Simulation summary

Calculations on Pt$_{6}$GeGaSi (P$\bar{6}$, No. 174) with DFT-LDA (remark: doubtful: it includes the strain energy of another functional's geometry) yield an energy relative to the composition-weighted average of Pt$_{6}$GeSi$_{2}$ and Pt$_{6}$GeGa$_{2}$ in their P$\bar{6}$ forms of -15.77 meV/atom.